DFT results

Ba2Ir2Al7In (P2/m) by hybrid DFT (HSE06) -> V/N 22.0 A^3/atom
monoclinic iodine (P2/c), neutral Cu_{i}, 32-site supercell by rVV10 -> maximum displacement of a host atom from its unrelaxed position 0.162 angstrom
rhombohedral V3CrSe8 (R-3m), Sb_{Se} (next to 1 Cr and 2 V), 1/16 substitution by rVV10 (remark: doubtful) -> electronic DOS in a window of about ±0.4 eV centered on the Fermi energy 0.690 states/eV per atom, near-EF spin polarization -7.59 %, net spin magnetisation per cell 2.984 μB, maximum local spin moment 2.288 μB
Nb3ReSe8, Ta_{Nb} (site 3 of 3) in a sheet, 1/9 substitution by HSEsol -> net spin magnetisation per cell 0.000 μB, maximum local spin moment 0.373 μB
Sc2VAlO6 (R3) by hybrid DFT (HSE06) -> a-axis lattice constant 5.121 angstrom, lattice parameter c 13.60 angstrom
orthorhombic Nb4Ir3Rh (Pmmm), neutral Vac_{Ir} (next to 2 Ir, 8 Nb and 2 Rh), pure-element reservoirs, 32-atom supercell by DFT-PBEsol -> E_form 3.42 eV
HfZrSi2Se8 (I-4) by DFT-PBEsol -> V/N 21.5 A^3/atom
Ba3Sc2TaO9 (P-3m1), neutral Ba-on-Sc antisite, 30-atom cell by HSEsol -> electronic DOS in a window of about ±0.4 eV centered on the Fermi energy 0.234 states/eV per atom
tetragonal La2ZnIn (P4/mmm), (110)-oriented surface, film thickness 10.6 Å by hybrid DFT (HSE06) -> calculated bandgap energy 0.00 eV
Sr2Au6Ge3 (P31m) by r²SCAN+SOC -> electronic DOS in a window of about ±0.4 eV centered on the Fermi energy 0.375 states/eV per atom
Si7Ge2Sn5 (P1) by DFT (r2SCAN) -> a-axis lattice constant 4.159 angstrom, b-axis length 4.161 angstrom, lattice parameter c 23.93 angstrom
Fe2PtCo6 (C2/m) by MACE-MPA-0 (machine-learned potential) -> V/N 11.8 A^3/atom